With DFT-HSE06, we obtain for the neutral Sr self-interstitial (Sr_{i}) in RhSr3N3 (P63/m) (28-atom cell) a density of states N(E) averaged over approximately E_F ± 0.4 eV of 0.240 states/eV per atom.
With DFT-r2SCAN, we obtain for Zr3S2Se4 (R3) (remark: doubtful: it includes the strain energy of another functional's geometry) an E_form of -1.65 eV/atom.